Computed values

Task: estimate the LDA result for a neutral silicon vacancy (site 1 of 3) in Si5C (#119) (periodic cell with 30 atoms).
Answer: electronic density of states near the Fermi level (within about 0.4 eV) 0.044 states/eV per atom

Q: What does r2SCAN give for C14 HfAl2 (#194)?
A: The electronic density of states near the Fermi level (within about 0.4 eV) is 0.319 states/eV per atom.

Task: estimate the r2SCAN result for CuInSn2O6 (#146).
Answer: electronic density of states near the Fermi level (within about 0.4 eV) 0.120 states/eV per atom

Task: estimate the PBE+D3 result for ordered Si2.5Ge0.5C2 (#8).
Answer: electronic density of states near the Fermi level (within about 0.4 eV) 0.096 states/eV per atom

Q: What does PBEsol give for Zn substituting for Cr in Nb2CrCo3 (P63/mmc) (16.7% Zn)?
A: The electronic density of states near the Fermi level (within about 0.4 eV) is 1.256 states/eV per atom.

Task: estimate the r2SCAN result for a neutral indium-on-boron antisite defect in InBP2 (#156) (periodic cell with 36 atoms).
Answer: electronic density of states near the Fermi level (within about 0.4 eV) 0.073 states/eV per atom

Task: estimate the PBE result for BaCuGaP2 (I-4m2) (remark: doubtful).
Answer: electronic density of states near the Fermi level (within about 0.4 eV) 0.128 states/eV per atom

Q: What does PBE give for In3La3TlGa2 (#143)?
A: The electronic density of states near the Fermi level (within about 0.4 eV) is 0.636 states/eV per atom.